## Gd2HfN2S2 (space group No. 139)
MACE-MPA-0 (machine-learned potential) results
ΔEf: -1.85 eV atom⁻¹

## ordered In0.75Ga0.25Sb (space group No. 121)
GGA-PBEsol results
remark: doubtful: it includes the strain energy of another functional's geometry
ΔEf: -0.08 eV atom⁻¹

## Ca3TaTi2O9 (space group No. 164)
MS-B86bl results
remark: doubtful: it includes the strain energy of another functional's geometry
ΔEf: -2.93 eV atom⁻¹

## SrIrRhO6 (space group P-31m)
r²SCAN results
ΔEf: -1.37 eV atom⁻¹

## TiIr2Al (space group No. 225)
r²SCAN results
ΔEf: -0.98 eV atom⁻¹

## Ti4HfSiN2 (space group No. 187)
HSE results
ΔEf: -1.13 eV atom⁻¹

## ordered Zn0.5Mg0.5Se (space group No. 1)
PET-OMAD-S (machine-learned potential) results
ΔEf: -0.93 eV atom⁻¹

## Nb4Pd3PtSi8 (space group No. 121)
PET-OMat-S (machine-learned potential) results
ΔEf: -0.50 eV atom⁻¹

## ordered Si0.5Ge0.5 (space group No. 160)
r²SCAN results
ΔEf: 0.01 eV atom⁻¹

## rock-salt mercuric sulfide (space group No. 225)
OFR2 results
ΔEf: -0.09 eV atom⁻¹
experiment: HgS (P3121): formation enthalpy = -58.2 kJ/mol (298 K, red form)

## Mo4Pd3Pt (space group No. 42)
SOGGA results
ΔEf: -0.13 eV atom⁻¹

## TlCu2InCl6 (space group No. 148)
PET-OMat-S (machine-learned potential) results
ΔEf: -0.99 eV atom⁻¹